Simulation summary

diamond (carbon), Cl(C) center, lowest-energy structure taken separately for each charge by hybrid DFT (HSE06) (remark: the spin is unsure) → (1+/0) level relative to the valence band maximum 2.70 eV, pressure coefficient of the (+1/0) transition level relative to the valence band maximum 5 meV/GPa, d(EC − ET)/dp, +1/0 level 1 meV/GPa
rhombohedral yttrium oxyfluoride, H(F) center by DD-RSH-CAM (remark: the host's gap may be too wide) → (2+/0) level relative to the valence band maximum 4.50 eV, (2+/0) level's depth below the conduction band minimum 4.02 eV
wurtzite aluminum nitride (P63mc, No. 186), As(N) center, lowest-energy structure taken separately for each charge by DFT (r2SCAN) (remark: the spin is unsure; not checked against measurements) → (2+/1+) level relative to the valence band maximum 0.14 eV, pressure coefficient of the (+2/+1) transition level relative to the valence band maximum 2 meV/GPa, d(EC − ET)/dp, +2/+1 level 40 meV/GPa
α-beryllium oxide, Zn(i) center by hybrid DFT (HSE06) (remark: a lower state may be missing; the host's gap may be too narrow; the guest may have taken a host atom's site; this method missed its lab check) → (2+/1+) level relative to the valence band maximum 5.65 eV, (2+/1+) level's depth below the conduction band minimum 3.91 eV, (1+/0) level relative to the valence band maximum 6.13 eV, (1+/0) level's depth below the conduction band minimum 3.44 eV, (0/2−) level relative to the valence band maximum 8.27 eV, (0/2−) level's depth below the conduction band minimum 1.30 eV
S-site F in free-standing 2H-MoS2 single layer by hybrid DFT (HSE06) (remark: such values missed their lab check) → (1+/0) level relative to the valence band maximum 1.11 eV, (1+/0) level's depth below the conduction band minimum 1.11 eV, defect level ε(+1/0) with respect to the vacuum level -5.26 eV, (0/1−) level relative to the valence band maximum 2.26 eV, (0/1−) level's depth below the conduction band minimum -0.04 eV, defect level ε(0/-1) with respect to the vacuum level -4.12 eV
orthorhombic hafnium oxide (Pca21, No. 29), B(Hf) center by DD-RSH-CAM (remark: a charge may not be stable; the carriers may be the host's own; this method missed its lab check) → (3+/2+) level relative to the valence band maximum 1.43 eV, (3+/2+) level's depth below the conduction band minimum 5.68 eV, (2+/1+) level relative to the valence band maximum 1.56 eV, (2+/1+) level's depth below the conduction band minimum 5.55 eV
extra Ga atom in phosphosilicate glass with one P to eight Si, most stable site in each amorphous cell, cell-averaged by DD-PBE0 on r2SCAN geometries (remark: not checked against measurements; the glass is a bond-switching model) → (3+/1+) level relative to the valence band maximum 3.48 eV, (1+/0) level relative to the valence band maximum 7.46 eV
α-silicon nitride, Al(Si) center, substitutional on Wyckoff letter c (multiplicity 6), nitrogen coordination number 4, mean neighbour distance 1.73 Å by DD-RSH-CAM (remark: a lower state may be missing; this method missed its lab check) → (0/1−) level relative to the valence band maximum 1.40 eV, (0/1−) level's depth below the conduction band minimum 5.85 eV
m-zirconia, Ni(Zr) center by r2SCAN with HSE06 band edges (remark: less sure for a partly filled d or f shell; the host's gap may be too narrow; this method missed its lab check) → (2+/0) level relative to the valence band maximum 0.90 eV, (2+/0) level's depth below the conduction band minimum 4.31 eV, (0/1−) level relative to the valence band maximum 1.53 eV, (0/1−) level's depth below the conduction band minimum 3.68 eV, (1−/2−) level relative to the valence band maximum 1.88 eV, (1−/2−) level's depth below the conduction band minimum 3.33 eV
beta-silicon carbide, Zn(Si) center, lowest-energy structure taken separately for each charge by DD-r2SCAN (remark: not checked against measurements) → (1−/2−) level relative to the valence band maximum 1.51 eV, pressure coefficient of the (-1/-2) transition level relative to the valence band maximum 3 meV/GPa, d(EC − ET)/dp, -1/-2 level -5 meV/GPa
YAG (Y3Al5O12) (Ia-3d), Sb on Al's site, on the 16a site with 6 O neighbours at a mean 1.92 Å by r2SCAN with HSE06 band edges (remark: the host's gap may be too narrow) → (2+/0) level relative to the valence band maximum 4.13 eV, (2+/0) level's depth below the conduction band minimum 2.13 eV
tetragonal perovskite barium titanate, Sn(Ba) center by G₀W₀@r2SCAN + r2SCAN relaxation energies (remark: the perfect host is probably unstable at 0 K; a charge may not be stable; the host's gap is unsure; not converged with the cell's size; not checked against measurements) → (2+/1+) level relative to the valence band maximum 1.31 eV, (1+/0) level relative to the valence band maximum 1.33 eV
sp²-bonded a-BN with one extra Zn atom, most stable site in each amorphous cell, cell-averaged by HSE06 on r2SCAN geometries (remark: not checked against measurements; the glass is a bond-switching model) → (2+/0) level relative to the valence band maximum 1.04 eV
WO3 (P21/c), interstitial F by hybrid DFT (HSE06) (remark: a lower state may be missing; a charge may not be stable; the host's gap is unsure; this method missed its lab check) → (2+/1+) level relative to the valence band maximum 1.64 eV, (2+/1+) level's depth below the conduction band minimum 1.46 eV
monoclinic IGZO (P2/m, No. 10), (Va(O) + Va(O)) complex, cation-ordered structure, O site coordinated by 3 In + 1 Zn (mean distance 2.12 Å) and O site coordinated by 3 In + 1 Zn (mean distance 2.12 Å), total magnetic moment 1 μB for q = +1 and 0 μB for q = 0, metastable configuration at q = 0 by HISS (remark: one charge is never the lowest (negative U); this method missed its lab check) → (1+/0) level relative to the valence band maximum 3.74 eV, (1+/0) level's depth below the conduction band minimum 0.31 eV
P_Se in free-standing monolayer 1T-SnSe2 by dielectric-dependent range-separated hybrid r2SCAN (remark: one charge is never the lowest in HSE06 (negative U); such values missed their lab check) → (0/1−) level relative to the valence band maximum 1.27 eV, (0/1−) level's depth below the conduction band minimum 1.10 eV, defect level ε(0/-1) with respect to the vacuum level -5.78 eV
interstitial O in amorphous In-Ga-Zn oxide (In:Ga:Zn = 1:4:1), at a site where it rests at charge 0 as a peroxide ion, with O bonded to In at 2.19 Å, In at 2.19 Å, and O bonded to Ga at 1.87 Å, In at 2.27 Å by DFT (r2SCAN) (remark: a learned potential made the glass; not checked against measurements, and a related check on crystals missed; one site in one model; includes a lasting rearrangement of the glass) → (0/2−) level relative to the valence band maximum 0.45 eV
β-gallium oxide (C2/m, No. 12), (N(O) + F(O)) complex, lowest-energy structure taken separately for each charge by hybrid DFT (HSE06) (remark: its two charges lie on unlike sites or axes; not checked against measurements) → (1+/0) level relative to the valence band maximum 1.81 eV, pressure coefficient of the (+1/0) transition level relative to the valence band maximum 4 meV/GPa, d(EC − ET)/dp, +1/0 level 42 meV/GPa
free-standing InSe monolayer with an Al adatom by rev-vdW-DF2 (remark: a shallow level, mostly set by the cell's size; depends on the cell's size; the same atoms are lower as another defect; such values missed their lab check) → (1+/0) level relative to the valence band maximum 1.13 eV, (1+/0) level's depth below the conduction band minimum 0.33 eV, defect level ε(+1/0) with respect to the vacuum level -5.03 eV
orthorhombic disilicon dinitride oxide (Cmc21, No. 36), Li(Si) center by r2SCAN with HSE06 band edges + a polaron self-interaction correction (remark: an unsure finite-size correction; a charge may not be stable; the host's gap may be too narrow; the carriers probably lie mostly on the host's atoms) → (2−/3−) level relative to the valence band maximum 3.55 eV, (2−/3−) level's depth below the conduction band minimum 3.07 eV
monoclinic HZO (P21, No. 4), As(i) center, atomically ordered alloy by DD-RSH-CAM (remark: a lower state may be missing; this method missed its lab check) → (3+/1+) level relative to the valence band maximum 3.84 eV, (3+/1+) level's depth below the conduction band minimum 2.90 eV, (1+/1−) level relative to the valence band maximum 4.30 eV, (1+/1−) level's depth below the conduction band minimum 2.44 eV
B-tantalum pentoxide, Mg(Ta) center by G₀W₀@r2SCAN + r2SCAN relaxation energies (remark: the host's gap is unsure; the carriers probably lie mostly on the host's atoms; not converged with the cell's size; not checked against measurements) → (1+/0) level relative to the valence band maximum 1.63 eV
a vacancy on an outer site of N in free-standing monolayer MoSi2N4 by rev-vdW-DF2 (remark: such values missed their lab check) → (1+/0) level relative to the valence band maximum 0.25 eV, (1+/0) level's depth below the conduction band minimum 1.51 eV, defect level ε(+1/0) with respect to the vacuum level -5.33 eV, (0/1−) level relative to the valence band maximum 1.07 eV, (0/1−) level's depth below the conduction band minimum 0.69 eV, defect level ε(0/-1) with respect to the vacuum level -4.51 eV
sphalerite zinc selenide, Sb(Zn) center by G₀W₀@r2SCAN + r2SCAN relaxation energies (remark: a charge may not be stable; the host's gap may be too narrow; not converged with the cell's size; not checked against measurements) → (0/1−) level relative to the valence band maximum 2.63 eV [experimental value: ZnSe (F-43m): defect level above the valence band 1.3 eV (for Sb, acceptor)]